Computed values

| Compound | System | Method | Remark | Result |
|---|---|---|---|---|
| In-Ga-Zn oxide (amorphous, 10:1:1 metal atomic ratio) | In atom (bonded to 6 O; 2.72 Å from the defect) at interstitial H (charge +1; as a hydroxyl; nearest metals In at 2.4 Å, In at 2.6 Å, In at 2.7 Å, In at 2.8 Å and In at 3.1 Å) | r2SCAN | such values missed their lab check, which had only other elements; a learned potential made the glass; the sign means little, as η is near 1 | ¹¹⁵In quadrupole coupling C_Q (eQV_zz/h) -251 MHz; quadrupolar asymmetry parameter ηQ 0.90 |
| In-Ga-O in the amorphous phase (In:Ga at. ratio 1:1) | In atom (bonded to 5 O; 3.98 Å from the defect) at an O vacancy with one H 3.7 Å away (charge -1; as H on metal; the missing O was bonded to 1 In and 2 Ga; the metals nearest to the vacant site are In at 1.5 Å, In at 2.0 Å, In at 2.4 Å, In at 3.3 Å and Ga at 3.3 Å) | HSE06 on r2SCAN geometries | such values missed their lab check, which had only other elements; a learned potential made the glass; it may ionize in a larger cell; metals trap two of the electrons, and in HSE06 such forms are almost never as stable as charge +1 | ¹¹⁵In quadrupole coupling C_Q (eQV_zz/h) -216 MHz |
| In-Ga-O in the amorphous phase (In:Ga at. ratio 2:1) | In atom (bonded to 6 O; 3.79 Å from the defect) at interstitial H (charge -1; as a hydroxyl; nearest metals In at 2.5 Å, Ga at 2.7 Å, In at 2.8 Å, In at 2.8 Å and Ga at 2.9 Å) | LAK on r2SCAN geometries | such values missed their lab check, which had only other elements; a learned potential made the glass; it may ionize in a larger cell; metals trap two of the electrons, and in HSE06 such forms are almost never as stable as charge +1; includes a lasting rearrangement of the glass | ¹¹⁵In quadrupole coupling C_Q (eQV_zz/h) 168 MHz |
| amorphous In-Ga oxide (In:Ga = 1:5) | In atom (neighbours O at 2.06, 2.08, 2.15, 2.18 and 2.23 Å; nearest metal Ga at 3.06 Å; 2.29 Å from the defect) at an O vacancy (charge +2; the missing O was bonded to 1 In and 2 Ga; nearest metals Ga at 2.1 Å, In at 2.3 Å, Ga at 3.1 Å, Ga at 3.5 Å and In at 3.6 Å) | LAK on r2SCAN geometries | such values missed their lab check, which had only other elements; a learned potential made the glass | ¹¹⁵In quadrupole coupling C_Q (eQV_zz/h) 187 MHz; quadrupolar asymmetry parameter ηQ 0.68 |
| amorphous In-Ga oxide (In:Ga = 3:1) | In atom (bonded to 5 O and 1 H; to 6 O without the defect; 2.36 Å from the defect) (the higher in coupling of 2 such) at an O vacancy holding two H (charge +2; as one H on metal and a hydroxyl; the missing O was bonded to 2 In and 2 Ga; nearest metals Ga at 1.8 Å, In at 2.4 Å, Ga at 2.4 Å, In at 2.4 Å and Ga at 3.4 Å) | HSE06 on r2SCAN geometries | such values missed their lab check, which had only other elements; a learned potential made the glass | ¹¹⁵In quadrupole coupling C_Q (eQV_zz/h) -254 MHz |
| amorphous In-Ga-Zn oxide (In:Ga:Zn = 1:4:1) | In atom (bonded to 5 O at 2.05 to 2.44 Å), defect-free, quenched sample 7 | HSE06 on r2SCAN geometries | such values missed their lab check, which had only other elements; a learned potential made the glass | ¹¹⁵In quadrupole coupling C_Q (eQV_zz/h) -307 MHz |
| In-Ga-Zn oxide (amorphous, 5:1:3 metal atomic ratio) | In atom (bonded to 5 O; 3.36 Å from the defect) at an O vacancy with one H 2.5 Å away (charge -1; as H on metal; the missing O was bonded to 3 In and 1 Zn; the metals nearest to the vacant site are In at 1.6 Å, In at 1.8 Å, Zn at 2.7 Å, In at 2.7 Å and In at 3.3 Å) | r2SCAN | such values missed their lab check, which had only other elements; a learned potential made the glass; metals trap two of the electrons, and in HSE06 such forms are almost never as stable as charge +1 | ¹¹⁵In quadrupole coupling C_Q (eQV_zz/h) -183 MHz; quadrupolar asymmetry parameter ηQ 0.52 |
| In-Ga-Zn oxide (amorphous, 3:2:1 metal atomic ratio) | In atom (bonded to 5 O; 3.66 Å from the defect) at interstitial H (charge -1; as a hydroxyl; nearest metals Ga at 2.6 Å, In at 2.7 Å, In at 2.8 Å, In at 3.0 Å and In at 3.4 Å) | LAK on r2SCAN geometries | such values missed their lab check, which had only other elements; a learned potential made the glass; it may ionize in a larger cell; metals trap two of the electrons, and in HSE06 such forms are almost never as stable as charge +1 | ¹¹⁵In quadrupole coupling C_Q (eQV_zz/h) -293 MHz |
| In-Ga-Zn oxide (amorphous, 2:1:3 metal atomic ratio) | In atom (bonded to 6 O; 3.75 Å from the defect) at interstitial H (charge -1; as a hydroxyl; nearest metals Zn at 2.3 Å, Zn at 2.4 Å, Zn at 2.5 Å, Zn at 2.6 Å and In at 2.8 Å) | LAK on r2SCAN geometries | such values missed their lab check, which had only other elements; a learned potential made the glass; metals trap two of the electrons, and in HSE06 such forms are almost never as stable as charge +1; includes a lasting rearrangement of the glass | ¹¹⁵In quadrupole coupling C_Q (eQV_zz/h) -151 MHz |
| In-Zn-O in the amorphous phase (In:Zn at. ratio 5:1) | In atom (bonded to 6 O; 3.89 Å from the defect) at an O vacancy holding one H (charge -1; as H on metal; the missing O was bonded to 3 In; nearest metals In at 1.7 Å, In at 1.9 Å, In at 2.3 Å, Zn at 3.0 Å and In at 3.8 Å) | HSE06 on r2SCAN geometries | such values missed their lab check, which had only other elements; a learned potential made the glass; it may ionize in a larger cell; metals trap two of the electrons, and in HSE06 such forms are almost never as stable as charge +1 | ¹¹⁵In quadrupole coupling C_Q (eQV_zz/h) 335 MHz |
| In-Zn-O in the amorphous phase (In:Zn at. ratio 1:2) | In atom (bonded to 5 O; 3.16 Å from the defect) at interstitial H (charge +1; as a hydroxyl; nearest metals Zn at 2.4 Å, Zn at 2.5 Å, In at 2.7 Å, In at 2.7 Å and Zn at 3.0 Å) | LAK on r2SCAN geometries | such values missed their lab check, which had only other elements; a learned potential made the glass | ¹¹⁵In quadrupole coupling C_Q (eQV_zz/h) -130 MHz |
| amorphous In-Zn oxide (In:Zn = 2:1) | In atom (bonded to 4 O; to 5 O without the defect; 2.78 Å from the defect) at an O vacancy (charge +2; the missing O was bonded to 3 In and 1 Zn; nearest metals In at 2.3 Å, Zn at 2.4 Å, In at 2.7 Å, In at 2.8 Å and In at 3.0 Å) | HSE06 on r2SCAN geometries | such values missed their lab check, which had only other elements; a learned potential made the glass; includes a lasting rearrangement of the glass | ¹¹⁵In quadrupole coupling C_Q (eQV_zz/h) -281 MHz |
| In-Ga-Zn oxide (amorphous, 5:1:6 metal atomic ratio) | In atom (bonded to 5 O; 3.00 Å from the defect) at interstitial H (charge +1; as a hydroxyl; nearest metals Zn at 2.4 Å, Zn at 2.4 Å, In at 2.6 Å, Ga at 2.7 Å and In at 2.9 Å) | LAK on r2SCAN geometries | such values missed their lab check, which had only other elements; a learned potential made the glass | ¹¹⁵In quadrupole coupling C_Q (eQV_zz/h) 197 MHz |
| In-Ga-Zn oxide (amorphous, 4:1:1 metal atomic ratio) | In atom (with a share of the trapped electrons; neighbours O at 2.18, 2.19, 2.23 and 2.56 Å; nearest metal In at 2.95 Å; 1.73 Å from the defect) at an O vacancy with one H 3.5 Å away (charge -1; as H on metal; the missing O was bonded to 2 In and 1 Ga; the metals nearest to the vacant site are In at 1.7 Å, In at 1.8 Å, In at 2.1 Å, In at 3.0 Å and In at 3.6 Å) | HSE06 on r2SCAN geometries | such values missed their lab check, which had only other elements; a learned potential made the glass; it may ionize in a larger cell; metals trap two of the electrons, and in HSE06 such forms are almost never as stable as charge +1 | ¹¹⁵In quadrupole coupling C_Q (eQV_zz/h) 200 MHz; quadrupolar asymmetry parameter ηQ 0.64 |
| In-Ga-Zn oxide (amorphous, 1:2:1 metal atomic ratio) | In atom (bonded to 6 O; 3.00 Å from the defect) at interstitial H (charge +1; as a hydroxyl; nearest metals Ga at 2.5 Å, Ga at 2.5 Å, Zn at 2.9 Å, In at 3.0 Å and In at 3.9 Å) | HSE06 on r2SCAN geometries | such values missed their lab check, which had only other elements; a learned potential made the glass | ¹¹⁵In quadrupole coupling C_Q (eQV_zz/h) 229 MHz |
| In-Zn-O in the amorphous phase (In:Zn at. ratio 1:5) | In atom (bonded to 5 O; 3.45 Å from the defect) at an O vacancy (charge +2; the missing O was bonded to 1 In and 3 Zn; nearest metals Zn at 2.2 Å, In at 2.3 Å, Zn at 2.3 Å, Zn at 2.5 Å and Zn at 3.3 Å) | r2SCAN | such values missed their lab check, which had only other elements; a learned potential made the glass | ¹¹⁵In quadrupole coupling C_Q (eQV_zz/h) 184 MHz; quadrupolar asymmetry parameter ηQ 0.38 |